Computed values

Crystal  Method  Remark  Doublet–quartet energy difference E(doublet) − E(quartet) [kJ/mol]
gaseous Co(EtCp)(HCOO)  r2SCAN-D4//ωB97X-D3(BJ)  a ground state's spin is unsure  -4.1